Formula & Symmetry & Case & Theory & Remark & Result \\
\hline
Al3Ta5 & #65 & Si_Al center (next to 4 Al and 8 Ta), 1 of 12 replaced & DFT-r2SCAN & - & N(E) within ~0.4 eV of E_F 0.517 states/eV per atom \\
damiaoite (In2Pt) & - & Ru_Pt center, 1 of 8 replaced & MS0 & doubtful & ΔE_sub 1.97 eV \\
Ru3Ti2Y & #123 & (110)-oriented surface, 8.8 Å slab & MS-PBEl & - & calculated E_g 0.00 eV \\
PdSe2Sn & - & thin (11-20)-oriented layer, ~8 Å thick, indexed on the ordered crystal's axes, outermost Sn replaced by Ge & DFT-HSE06 & - & calculated E_g 0.00 eV \\
Ru4Sc3V & #123 & (110)-oriented surface, 10.9 Å slab & r²SCAN+SOC & - & calculated E_g 0.00 eV \\
Heusler Cu2InTi & #225 & neutral V_Cu center, 32-atom supercell & DFT-r2SCAN & - & N(E) within ~0.4 eV of E_F 0.474 states/eV per atom \\
Ta4Nb3 & R-3m & (0001) surface, 19.8 Å film & r²SCAN+SOC & - & N(E) within ~0.2 eV of E_F 1.234 states/eV per atom \\
GaRhZr & #189 & - & optB86b-vdW & doubtful: the cell's symmetry or starting geometry may have kept it from a lower structure & N(E) within ~0.4 eV of E_F 0.586 states/eV per atom \\